Rh3Au (Pm-3m, No. 221) (at the lattice parameters of Pt3Au) was studied in GGA-PBEsol, where its lowest ω_opt(Γ) (< 0 if imaginary) equals 108.9 1/cm.
Within MACE-MPA-0 (machine-learned potential), Ti2RhAl3 (Cmmm, No. 65) is found to have a lowest ω_opt(Γ) (< 0 if imaginary) of 107.9 1/cm.
Within SevenNet-l3i5 (machine-learned potential), B5SbAs4 (R3m, No. 160) is found to have a lowest ω_opt(Γ) (< 0 if imaginary) of 65.43 1/cm.
Within rVV10, Hf2SnV2Te10 (P-3m1) is found to have a lowest ω_opt(Γ) (< 0 if imaginary) of 10.74 1/cm.
Within r2SCAN+D3(BJ), C16H6Cl2N4 (P21/c) (at 4 GPa) is found to have a lowest ω_opt(Γ) (< 0 if imaginary) of 29.15 1/cm.
Sr5La (P4/mmm, No. 123) was studied in GGA-PBEsol, where its lowest ω_opt(Γ) (< 0 if imaginary) equals 35.12 1/cm.
Within SevenNet-l3i5 (machine-learned potential), MnRu2Al3 (P4/mmm, No. 123) is found to have a lowest ω_opt(Γ) (< 0 if imaginary) of 88.66 1/cm.
LaZrPd2Ge2 (P-3m1, No. 164) was studied in MACE-MPA-0 (machine-learned potential), where its lowest ω_opt(Γ) (< 0 if imaginary) equals 49.77 1/cm.
Within PET-OMat-S (machine-learned potential), Nb6Cu7 (R-3m) is found to have a lowest ω_opt(Γ) (< 0 if imaginary) of 89.89 1/cm.
C12O12Ru4S4 (I-43m, No. 217) was studied in rVV10, where its lowest ω_opt(Γ) (< 0 if imaginary) equals 66.29 1/cm.
Within r²SCAN, a sheet of ScSbSe3 (-0.8% biaxial strain in its plane) is found to have a lowest ω_opt(Γ) (< 0 if imaginary) of 55.07 1/cm.
LiNbRhTl (F-43m) was studied in optB88-vdW, where its lowest ω_opt(Γ) (< 0 if imaginary) equals 146.1 1/cm.
Ru4ZnGa5 (P4/mmm, No. 123) was studied in PET-MAD-S 1.6 (machine-learned potential), where its lowest ω_opt(Γ) (< 0 if imaginary) equals 53.05 1/cm.
C22H19NOSe (P1, No. 1) was studied in r2SCAN+D3(BJ), where its lowest ω_opt(Γ) (< 0 if imaginary) equals 45.35 1/cm.
CuNi5Al2 (I4/mmm, No. 139) was studied in EAM (force field), where its lowest ω_opt(Γ) (< 0 if imaginary) equals 89.43 1/cm.
Within PET-OMAD-S (machine-learned potential), Ta12AlSi5C6 (P-62m, No. 189) is found to have a lowest ω_opt(Γ) (< 0 if imaginary) of 73.32 1/cm.